a freestanding ZrO2 membrane with (100) faces and 7 cation layers, derived from the polar oIII polymorph (Pca2_1) (uncapped clean surfaces, c-axis polar) was studied in PBEsol on r²SCAN+rVV10 geometries (remark: not checked against measurements), where its surface energy (mean of both faces) equals 1.46 J/m2, its energy relative to the bulk monoclinic (P21/c) phase equals 387.1 meV per cation, its energy of the crystal that it was cut from relative to the bulk monoclinic (P21/c) phase equals 52.3 meV per cation and its magnitude of the difference between its faces' vacuum levels equals 0.01 eV. Within DFT-PBEsol, Ca-substituted perovskite SrTiO3 (4 Ca on Sr sites per 8 formula units) (one quasi-random cell, (110) film at -2% biaxial strain, space group Pm) (remark: not checked against measurements; for one orientation of the dopants) is found to have a lowest zone-center optical phonon (40-atom cell, no LO-TO splitting) of 58 cm-1 and a highest zone-center optical phonon (40-atom cell, no LO-TO splitting) of 838 cm-1. The reaction Ru(tmm)(CO)3 → Ru(tmm)(CO)2* + CO (Ru(tmm)(CO)3 = tricarbonyl(trimethylenemethane)ruthenium) at a full inhibitor layer of acetic acid (bound by AcOH + OH* → C2H3O2* + H2O; 3.9 per nm²) on amorphous Ta2O5 surface with an OH density of 4.7 nm⁻² (A = 1.27 nm², P = 10 Pa) was studied in transition-state theory on HSE06-D3(BJ)//r²SCAN+rVV10 (remark: not checked against measurements; an unconfirmed saddle; one patch of a glass that a learned potential made; the reference layer relaxed to a lower form; the separated products may be too high; the slab has a lower form; with estimated vibrations), where its log10 of the net rate per site in s⁻¹, ignoring competing reactions (150 °C) equals -11.7, its log10 of the net rate per site in s⁻¹, ignoring competing reactions (250 °C) equals -9.6 and its log10 of the net rate per site in s⁻¹, ignoring competing reactions (350 °C) equals -8.1. Within rev-vdW-DF2, Ru(CO)(ads) → Ru(ads) + CO(ads) on Ru(10-15) (remark: this method missed its lab check; an earlier saddle may be higher) is found to have an activation barrier from the adsorbed reactant of 0.19 eV.